slab model of the monoclinic Hf0.5Zr0.5O2 (111) surface (P21/c, free-standing, 6 cation layers), Hf and Zr in alternate planes, bare, doped with 1 La for Hf and 1 interstitial H per 49 Å² cell, dopants in the outermost cation layer | one-shot HSE06 on r2SCAN+rVV10 orbitals and geometries (remark: not checked against measurements) | dopant solution energy (H2O and hexagonal La2O3 consumed, monoclinic HfO2 formed) -1.848 eV per La